Calculated properties

B2 PdBe (space group Pm-3m), r2SCAN structure by r2SCAN + spin-orbit coupling (remark: the lattice has imaginary phonons at 295 K in one or more functionals) → Sharvin conductance per unit area through the (001) plane 0.922 ×10¹⁵ S/m², Sharvin conductance per unit area through the (110) plane 0.918 ×10¹⁵ S/m², Sharvin conductance per unit area through the (111) plane 0.955 ×10¹⁵ S/m²
single interstitial Ru atom in a-Ni₅₀Zr₅₀, starting positions at the largest voids, after relaxation, mean over sites by r²SCAN (remark: a learned potential made the glass) → Bader partial charge of ruthenium at rest, not at the saddle point -1.38 e, Ru Bader volume at the local minimum 21.2 Å^3, μ(Ru) at the equilibrium site 0.0 μB, equilibrium distance between Ru and the closest atom 2.52 Å
bare (110) face of Mo, one impact of a neutral 15 eV Ar atom, θ_i = 0° from the normal, aim point 0.1 Å off the topmost Mo, impact parameter b = 0.10 Å (top Mo) and 1.47 Å (Mo, 2.1 Å deep), T_slab = 0 K by RPBE molecular dynamics (remark: not checked against measurements; one trajectory, not a mean) → number of slab bonds that remain broken 0.00
(311) twin in C54 TiSi₂, a, b, c in order of increasing length by PBEsol (remark: not checked against measurements) → work of separation 3.11 J/m2
product adduct of CH₃CHSH and Si(OH)(OSiH₃)₃ resulting from the gas-phase reaction between CH₃CH₂SH and Si(O)(OSiH₃)₃, doublet; second reactant: a molecular model of a non-bridging oxygen, which is an Si-O radical; surface modeled: silica by r2SCAN-D4//ωB97X-D3(BJ) (remark: not checked against measurements) → enthalpy change from the free reactants at 298 K -149.3 kJ/mol
wurtzite ZnO alloyed with Ca at 16.7% of the cation sites, 0 GPa, Zn₄₀Ca₈O₄₈ quasirandom supercell, single configuration by HSE06 (remark: not checked against measurements) → electromechanical coupling coefficient k_t² 13.1 %
AlHCl₂ adspecies on the Al termination of RuAl(100) by optB88-vdW//rev-vdW-DF2 (remark: the same calculation in rev-vdW-DF2 missed its lab check on binding energies) → Gibbs adsorption energy within the harmonic approximation at 200 °C and 10 Pa -1.16 eV, Gibbs adsorption energy within the harmonic approximation at 300 °C and 10 Pa -0.89 eV, Gibbs adsorption energy within the harmonic approximation at 400 °C and 10 Pa -0.63 eV
cleavage of the Si-N bond in Si(NH₂)₂F-NHSiH₃ (a Si3N4 model cluster) by aqueous F⁻, 2 added explicit waters, c(etchant) = 1 mol/L, along the associative path by ωB97M-V/SMD//B3LYP-D4 (remark: this method missed its lab check; ωB97M-V's Si-N barriers are far below those from measured etch rates) → Δ‡G at 25 °C (greatest increase from the reactants or any preceding local minimum, counting those off the path) 73.7 kJ/mol, lg(k/s⁻¹) per bond from Eyring theory at 25 °C and c(etchant) = 1 mol/L -0.1, log10 k_Eyring (second order, per bond, k in L mol⁻¹ s⁻¹, dilute limit, 25 °C) 0.3
amorphous HfO₂ surface at a coverage of 6.7 OH per nm², C atom (bonded to 3 H and Al; 0.2 Å below the adsorbate-free surface's top heavy atom) of intact adsorbed AlMe2(OiPr), adsorbed at a surface density of 0.84 × 10¹⁴ per cm² by HSE06 ΔSCF on r2SCAN+rVV10 geometries (remark: its lab check passed, but had no case like this; one small patch, and a learned potential made the glass) → E_B(C 1s) (adsorbate-free surface E_vac = 0, calibrated to one experimental line) 287.80 eV
reaction WO(OH)(g) + e⁻ → W(OH)⁺(g) + O(g) + 2e⁻ by B2GP-PLYP-D3(BJ)//ωB97X-D3(BJ) (remark: not checked against measurements) → thermochemical onset at 0 K 15.17 eV
InGaZnO₄ quenched into the amorphous state at 270 K ps⁻¹, O atom (bonded to 2 In and 1 Ga; 2.79 Å from the defect) at an O vacancy (charge 0; the missing O was bonded to 1 In and 2 Ga; nearest metals Ga at 1.4 Å, Ga at 1.5 Å, In at 2.3 Å, In at 3.3 Å and In at 3.7 Å) by r²SCAN (remark: not checked against measurements; a learned potential made the glass; includes a lasting rearrangement of the glass; with the core hole its sign may differ) → initial-state oxygen 1s core-electron binding energy minus its mean value in the film without defects -0.24 eV, initial-state O 1s core-level shift (CLS) from the same atom's binding energy in the pristine structure 0.02 eV
the transition state of the gas-phase ligand exchange SnCl4 + SiH2I2 → SnCl3I + SiH2ClI, singlet path by ωB97X-D3(BJ) → imaginary frequency ν‡ (absolute value) 135 cm-1, net charge of the first reactant fragment from Hirshfeld population analysis -0.15 e